DFT results

| formula | space group | theory | remark | result |
|---|---|---|---|---|
| Na2ZnGeCl6 | R3 | r2SCAN+SOC | doubtful | orientationally averaged effective hole mass (harmonic average) 4.700 mₑ |
| In2Ga5P4As3 | Cm | DFT-PBEsol | - | orientationally averaged effective hole mass (harmonic average) 0.129 mₑ |
| AsTeS2 | P1 | HSE06+D3(BJ) | doubtful | orientationally averaged effective hole mass (harmonic average) 0.334 mₑ |
| SrTiF6 | R-3 | mBEEF | doubtful | orientationally averaged effective hole mass (harmonic average) 6.774 mₑ |
| Zn2Ge2P3As | C2 | DFT-r2SCAN | - | orientationally averaged effective hole mass (harmonic average) 0.207 mₑ |
| Mo4S7Se | Cm | rVV10 | - | orientationally averaged effective hole mass (harmonic average) 0.798 mₑ; shear modulus (VRH average) 34.90 GPa; Young's modulus (Voigt–Reuss–Hill average) 86.74 GPa; ν_VRH 0.243 |
| LiAgGa2Te4 | I-42m | BEEF-vdW | doubtful: the gap is so narrow that the bands may be inverted | orientationally averaged effective hole mass (harmonic average) 0.181 mₑ |
| PdPbBr6 | R-3m | DFT-r2SCAN | doubtful | orientationally averaged effective hole mass (harmonic average) 0.709 mₑ |
| SrAlGaPo4 | I222 | DFT-r2SCAN | - | orientationally averaged effective hole mass (harmonic average) 0.208 mₑ; highest zone-center phonon frequency of the computed cell 289.2 cm-1; formation energy referenced to the I422 phases of SrAl2Po4 and SrGa2Po4 1.588 meV atom⁻¹ |
| Cu2CdSnSe2S2 | Fmm2 | DFT-HSE06 | - | orientationally averaged effective hole mass (harmonic average) 0.456 mₑ; formation energy referenced to the I-42m phases of Cu2CdSnSe4 and Cu2CdSnS4 6.423 meV atom⁻¹ |
| BaAgSbSe3 | P21/m | DFT-PBEsol | doubtful | orientationally averaged effective hole mass (harmonic average) 0.862 mₑ |
| Ga3BP4 | Cm | DFT (LDA) | - | orientationally averaged effective hole mass (harmonic average) 0.288 mₑ; shear modulus (VRH average) 62.67 GPa; Young's modulus (Voigt–Reuss–Hill average) 156.3 GPa; highest zone-center phonon frequency of the computed cell 624.2 cm-1; formation energy referenced to the P63mc phases of BP and GaP 169.3 meV atom⁻¹; ν_VRH 0.247 |
| Ba3SrTe2Br4 | Pm | HSE06+D3(BJ) | - | orientationally averaged effective hole mass (harmonic average) 0.822 mₑ; shear modulus (VRH average) 9.68 GPa; Young's modulus (Voigt–Reuss–Hill average) 25.09 GPa; highest zone-center phonon frequency of the computed cell 145.8 cm-1; formation energy referenced to the R-3m phases of Sr2TeBr2 and Ba2TeBr2 3.080 meV atom⁻¹; ν_VRH 0.296 |
| K5NaO2Po | P4/mmm | DFT-PBEsol | doubtful | orientationally averaged effective hole mass (harmonic average) 2.429 mₑ |
| Ca3Zn3BiP2H3 | R3 | r2SCAN+SOC | - | orientationally averaged effective hole mass (harmonic average) 0.336 mₑ |
| InGaI6 | C2 | SCAN | - | orientationally averaged effective hole mass (harmonic average) 1.091 mₑ |
| Mg2Pb3S3Se2 | R-3m | DFT-PBEsol | - | orientationally averaged effective hole mass (harmonic average) 0.231 mₑ |
| LuAlBr4Cl2 | C2 | r2SCAN+D3(BJ) | - | orientationally averaged effective hole mass (harmonic average) 1.683 mₑ; highest zone-center phonon frequency of the computed cell 346.1 cm-1; formation energy referenced to the C2 phases of LuAlCl6 and LuAlBr6 0.848 meV atom⁻¹ |
| Be2Zn2Te3Se | C2 | PBEsol+D3 | - | orientationally averaged effective hole mass (harmonic average) 0.262 mₑ |
| Cd2Zn2SeTe3 | Pmm2 | DFT-r2SCAN | - | orientationally averaged effective hole mass (harmonic average) 0.229 mₑ |
| Cu2SiSTeSe | P21 | DFT-r2SCAN | - | orientationally averaged effective hole mass (harmonic average) 0.609 mₑ |
| SrPdO3 | P63mc | DFT-r2SCAN | - | orientationally averaged effective hole mass (harmonic average) 2.408 mₑ |
| Mg4ZnS5 | I-4m2 | SCAN+rVV10 | - | orientationally averaged effective hole mass (harmonic average) 0.819 mₑ |
| InB5P6 | R3 | DFT-r2SCAN | - | orientationally averaged effective hole mass (harmonic average) 0.339 mₑ |
| LiBaSeH | P4/nmm | mBEEF | doubtful | orientationally averaged effective hole mass (harmonic average) 1.104 mₑ |
| Ga6P3As2Sb | P-4m2 | DFT-PBEsol | - | orientationally averaged effective hole mass (harmonic average) 0.129 mₑ; shear modulus (VRH average) 44.54 GPa; Young's modulus (Voigt–Reuss–Hill average) 110.9 GPa; elastic stiffness constant C11 141.1 GPa; elastic stiffness constant C12 25.28 GPa |
| AgAlGeS4 | I-4 | DFT-r2SCAN | - | orientationally averaged effective hole mass (harmonic average) 1.236 mₑ; highest zone-center phonon frequency of the computed cell 445.6 cm-1 |
| SrRuHgH6 | R3m | r2SCAN+D3(BJ)+SOC | - | orientationally averaged effective hole mass (harmonic average) 3.303 mₑ |
| CuAgB2O4 | C2 | rVV10 | - | orientationally averaged effective hole mass (harmonic average) 2.318 mₑ; shear modulus (VRH average) 23.77 GPa; Young's modulus (Voigt–Reuss–Hill average) 63.96 GPa; highest zone-center phonon frequency of the computed cell 1207 cm-1; formation energy referenced to the C2/c phases of AgBO2 and CuBO2 24.76 meV atom⁻¹; ν_VRH 0.345 |
| Pb2CdI6 | P-31m | rVV10 | - | orientationally averaged effective hole mass (harmonic average) 0.773 mₑ; shear modulus (VRH average) 7.18 GPa; Young's modulus (Voigt–Reuss–Hill average) 18.91 GPa; elastic stiffness constant C11 31.27 GPa; elastic stiffness constant C12 11.59 GPa |
| ScNbO4 | F-43m | DFT-r2SCAN | doubtful | orientationally averaged effective hole mass (harmonic average) 1.914 mₑ |
| KClF2 | R-3m | DFT-r2SCAN | doubtful | orientationally averaged effective hole mass (harmonic average) 3.376 mₑ |